DFT results

Compound, Symmetry, System, Theory, Surface energy [J/m2]
SrIrP, "P213, cubic", (210) facet, r2SCAN, 1.21